Simulation summary

According to HSE06 hybrid DFT, Mg$_{4}$Ag$_{3}$Ge(11$\bar{2}$0) [R$\bar{3}$m, No. 166] (7.0 Å thin film) (remark: doubtful: it includes the strain energy of another functional's geometry) has a surface energy of 0.73 J/m^2.